A Si atom (bonded to 3 O at 1.64 to 1.66 Å and 1 Si at 2.59 Å; 1.9 Å from the defect's centre; 2.1 Å into the amorphous SiO2 from the interface at the Si face (0001) of 4H-SiC) at an O vacancy with added F (charge -1; 0.8 Å into the amorphous SiO2 from the interface at the Si face (0001) of 4H-SiC) in a stack of SiO2 on the polar faces of 4H-SiC was studied in DFT-HSE06 (remark: one small model of the interface; the passivant doesn't stay bonded at the defect), where its intrinsic-atomic-orbital (IAO) charge of Si (ground state) equals 1.39 e.